Simulation summary

compound, symmetry, case, functional, remark, E_f [eV]
InAlSbBi, R3m, "neutral Sb vacancy, 28-atom cell, from the pure elements", LDA, doubtful: it includes the strain energy of another functional's geometry, 2.89
MoCoNi3Si7, R3m, "neutral Co interstitial, 36-atom cell, from the pure elements", SevenNet-0 (machine-learned potential), -, -0.50
hexagonal GaN, -, "neutral N vacancy (V(N)), N-rich environment, 36 atoms per supercell", PBEsol, -, 3.94
Sn4GeS3Te2, Cm, "neutral Ge interstitial, 30-atom cell, from the pure elements", r2SCAN, doubtful: it includes the strain energy of another functional's geometry, 1.63
monoclinic Al6AgAuHf4, C2/m, "neutral Au on the Hf site (Au(Hf)) (next to 2 Ag, 9 Al, 1 Au and 4 Hf), relative to the pure elements, supercell of 36 atoms", PBE, doubtful: it includes the strain energy of another functional's geometry, 0.72
Li4AgF5, C2/m, "neutral Li interstitial, 30-atom cell, from the pure elements", PBEsol, -, 0.14
orthorhombic WB, -, "neutral C interstitial (C(i)), W-rich environment, 28 atoms per supercell", r2SCAN, doubtful: it includes the strain energy of another functional's geometry, 4.57
Sc3In2AlN6, Cm, "neutral N vacancy (next to 4 In and 2 Sc), 36-atom cell, from the pure elements", PBE, doubtful: it includes the strain energy of another functional's geometry, 1.84
trigonal ordered HgS0.5Se0.5, P3m1, "neutral S vacancy (V(S)), relative to the pure elements, supercell of 36 atoms", PBE+D3, doubtful: it includes the strain energy of another functional's geometry, 1.31
HfSiS, P4/nmm, "neutral S vacancy, under -1% of biaxial strain in the (001) plane, 24-atom cell, from the pure elements", PBE, doubtful: it includes the strain energy of another functional's geometry, 3.17
InGa2Al3N6, P3m1, "neutral Ga vacancy (site 2 of 2), 36-atom cell, from the pure elements", SevenNet-l3i5 (machine-learned potential), -, 6.91
GeHfO4, P63mc, "neutral Ge-on-Hf antisite, 36-atom cell, from the pure elements", LAK, doubtful: it includes the strain energy of another functional's geometry, 6.23
tetragonal Ni2YB2C, I4/mmm, "neutral B on the Ni site (B(Ni)), relative to the pure elements, supercell of 30 atoms", PET-OMat-S (machine-learned potential), -, 1.56
trigonal La2O2Se, P-3m1, "neutral O vacancy (V(O)), relative to the pure elements, supercell of 30 atoms", PBEsol, -, 6.36
cubic ordered Zn0.25Cd0.75Te, P-43m, "neutral Li interstitial (Li(i)), relative to the pure elements, supercell of 32 atoms", PBE+D3, doubtful: it includes the strain energy of another functional's geometry, 0.34
luzonite-type Ga0.75In0.25P, P-43m, "neutral P on the In site (P(In)), relative to the pure elements, supercell of 32 atoms", PBEsol, -, 2.21